First-principles data

Crystal; Space group; Theory; Result
Sc3CuAu2In3; P-62m; r²SCAN; "unscreened plasma energy of the conduction electrons 3.18 eV; minimum unscreened ħω_p over polarizations 1.16 eV; energy of the lowest-lying plasmon 12.31 eV; localised surface plasmon Q factor (−ε1/ε2) for 633 nm light 0.12; αs (opaque sample) 41 %; visible transmittance T_vis at a film thickness of 10 nm 23 %"
PtCuZn6; R-3m; r²SCAN; "unscreened plasma energy of the conduction electrons 8.46 eV; minimum unscreened ħω_p over polarizations 8.12 eV; energy of the lowest-lying plasmon 13.25 eV; localised surface plasmon Q factor (−ε1/ε2) for 633 nm light 0.43; αs (opaque sample) 26 %; visible transmittance T_vis at a film thickness of 10 nm 22 %"
YCoNiGe2; I-4m2; r²SCAN; "unscreened plasma energy of the conduction electrons 4.94 eV; minimum unscreened ħω_p over polarizations 4.40 eV; energy of the lowest-lying plasmon 16.93 eV; localised surface plasmon Q factor (−ε1/ε2) for 633 nm light 0.08; αs (opaque sample) 48 %; visible transmittance T_vis at a film thickness of 10 nm 40 %"
YMg2Si2; I4/mmm; r²SCAN; "unscreened plasma energy of the conduction electrons 5.01 eV; minimum unscreened ħω_p over polarizations 4.30 eV; energy of the lowest-lying plasmon 14.31 eV; αs (opaque sample) 43 %; visible transmittance T_vis at a film thickness of 10 nm 29 %; bandwidth of hyperbolic dispersion 0.00 eV"
HoCuAs2; P4/nmm; r²SCAN; "unscreened plasma energy of the conduction electrons 5.38 eV; minimum unscreened ħω_p over polarizations 1.27 eV; energy of the lowest-lying plasmon 17.31 eV; αs (opaque sample) 46 %; visible transmittance T_vis at a film thickness of 10 nm 37 %; bandwidth of hyperbolic dispersion 0.96 eV"
TmAlGe; Cmcm; r²SCAN; "unscreened plasma energy of the conduction electrons 4.34 eV; minimum unscreened ħω_p over polarizations 3.53 eV; energy of the lowest-lying plasmon 15.93 eV; αs (opaque sample) 45 %; visible transmittance T_vis at a film thickness of 10 nm 21 %; bandwidth of hyperbolic dispersion 0.00 eV"
Nb6VW2; C2/m; r²SCAN; "unscreened plasma energy of the conduction electrons 6.31 eV; minimum unscreened ħω_p over polarizations 5.51 eV; energy of the lowest-lying plasmon 10.70 eV; localised surface plasmon Q factor (−ε1/ε2) for 633 nm light 0.14; αs (opaque sample) 32 %; visible transmittance T_vis at a film thickness of 10 nm 18 %"
La5PtTe4; I4/mmm; r²SCAN+rVV10; "unscreened plasma energy of the conduction electrons 2.50 eV; minimum unscreened ħω_p over polarizations 1.62 eV; energy of the lowest-lying plasmon 11.82 eV; αs (opaque sample) 61 %; visible transmittance T_vis at a film thickness of 10 nm 69 %; bandwidth of hyperbolic dispersion 0.00 eV"
La2Cu15Al2; R-3m; r²SCAN; "unscreened plasma energy of the conduction electrons 3.60 eV; minimum unscreened ħω_p over polarizations 3.35 eV; energy of the lowest-lying plasmon 12.08 eV; localised surface plasmon Q factor (−ε1/ε2) for 633 nm light 0.89; αs (opaque sample) 28 %; visible transmittance T_vis at a film thickness of 10 nm 32 %"
Pt2ZnAl; P4/mmm; r²SCAN; "unscreened plasma energy of the conduction electrons 7.47 eV; minimum unscreened ħω_p over polarizations 6.18 eV; energy of the lowest-lying plasmon 18.15 eV; localised surface plasmon Q factor (−ε1/ε2) for 633 nm light 0.45; αs (opaque sample) 37 %; visible transmittance T_vis at a film thickness of 10 nm 43 %"
CaMg6In2; P4/mmm; r²SCAN; "unscreened plasma energy of the conduction electrons 5.39 eV; minimum unscreened ħω_p over polarizations 4.40 eV; energy of the lowest-lying plasmon 11.14 eV; localised surface plasmon Q factor (−ε1/ε2) for 633 nm light 1.2; αs (opaque sample) 23 %; visible transmittance T_vis at a film thickness of 10 nm 22 %"
Mg6In5Sn; Immm; r²SCAN; "unscreened plasma energy of the conduction electrons 8.56 eV; minimum unscreened ħω_p over polarizations 7.95 eV; energy of the lowest-lying plasmon 11.75 eV; localised surface plasmon Q factor (−ε1/ε2) for 633 nm light 0.86; αs (opaque sample) 17 %; visible transmittance T_vis at a film thickness of 10 nm 13 %"
Sc4Co3Pt; Pmmm; r²SCAN; "unscreened plasma energy of the conduction electrons 4.70 eV; minimum unscreened ħω_p over polarizations 4.37 eV; energy of the lowest-lying plasmon 13.74 eV; αs (opaque sample) 49 %; visible transmittance T_vis at a film thickness of 10 nm 28 %; bandwidth of hyperbolic dispersion 0.00 eV"
La2CuAg3; Fmmm; r²SCAN; "unscreened plasma energy of the conduction electrons 4.51 eV; minimum unscreened ħω_p over polarizations 3.72 eV; energy of the lowest-lying plasmon 10.70 eV; localised surface plasmon Q factor (−ε1/ε2) for 633 nm light 1.2; αs (opaque sample) 32 %; visible transmittance T_vis at a film thickness of 10 nm 44 %"
La6RuIr; R-3; r²SCAN; "unscreened plasma energy of the conduction electrons 2.42 eV; minimum unscreened ħω_p over polarizations 2.37 eV; energy of the lowest-lying plasmon 10.23 eV; localised surface plasmon Q factor (−ε1/ε2) for 633 nm light 0.24; αs (opaque sample) 42 %; visible transmittance T_vis at a film thickness of 10 nm 29 %"
ZrIrSi; Pnma; r²SCAN; "unscreened plasma energy of the conduction electrons 2.91 eV; minimum unscreened ħω_p over polarizations 2.43 eV; energy of the lowest-lying plasmon 21.10 eV; αs (opaque sample) 50 %; visible transmittance T_vis at a film thickness of 10 nm 23 %; bandwidth of hyperbolic dispersion 0.00 eV"
TiCrCo; Imma; r²SCAN; "unscreened plasma energy of the conduction electrons 3.44 eV; minimum unscreened ħω_p over polarizations 3.38 eV; energy of the lowest-lying plasmon 11.07 eV; αs (opaque sample) 39 %; visible transmittance T_vis at a film thickness of 10 nm 14 %; bandwidth of hyperbolic dispersion 0.00 eV"
BaNi12P6; R-3m; r²SCAN; "unscreened plasma energy of the conduction electrons 2.20 eV; minimum unscreened ħω_p over polarizations 2.12 eV; energy of the lowest-lying plasmon 22.04 eV; αs (opaque sample) 47 %; visible transmittance T_vis at a film thickness of 10 nm 34 %; bandwidth of hyperbolic dispersion 0.00 eV"
Au6InGe2; C2/m; r²SCAN; "unscreened plasma energy of the conduction electrons 5.39 eV; minimum unscreened ħω_p over polarizations 4.09 eV; energy of the lowest-lying plasmon 11.15 eV; localised surface plasmon Q factor (−ε1/ε2) for 633 nm light 0.95; αs (opaque sample) 25 %; visible transmittance T_vis at a film thickness of 10 nm 20 %"
Ti3Mn2Pd; P4/mmm; r²SCAN; "unscreened plasma energy of the conduction electrons 3.10 eV; minimum unscreened ħω_p over polarizations 2.59 eV; energy of the lowest-lying plasmon 10.37 eV; αs (opaque sample) 41 %; visible transmittance T_vis at a film thickness of 10 nm 13 %; bandwidth of hyperbolic dispersion 0.00 eV"
Hf2AgAu; P4mm; r²SCAN; "unscreened plasma energy of the conduction electrons 4.26 eV; minimum unscreened ħω_p over polarizations 3.65 eV; energy of the lowest-lying plasmon 13.10 eV; αs (opaque sample) 47 %; visible transmittance T_vis at a film thickness of 10 nm 20 %; bandwidth of hyperbolic dispersion 0.00 eV"
PuAl2Si2; Imma; r²SCAN; "unscreened plasma energy of the conduction electrons 1.71 eV; minimum unscreened ħω_p over polarizations 0.72 eV; energy of the lowest-lying plasmon 16.76 eV; localised surface plasmon Q factor (−ε1/ε2) for 633 nm light 0.02; αs (opaque sample) 38 %; visible transmittance T_vis at a film thickness of 10 nm 14 %"
Hf2Pt3Zn; P4mm; r²SCAN; "unscreened plasma energy of the conduction electrons 4.03 eV; minimum unscreened ħω_p over polarizations 2.90 eV; energy of the lowest-lying plasmon 13.71 eV; αs (opaque sample) 54 %; visible transmittance T_vis at a film thickness of 10 nm 27 %; bandwidth of hyperbolic dispersion 0.00 eV"
Mg2NiAg; P4/mmm; r²SCAN; "unscreened plasma energy of the conduction electrons 6.89 eV; minimum unscreened ħω_p over polarizations 6.26 eV; energy of the lowest-lying plasmon 10.30 eV; localised surface plasmon Q factor (−ε1/ε2) for 633 nm light 0.18; αs (opaque sample) 28 %; visible transmittance T_vis at a film thickness of 10 nm 18 %"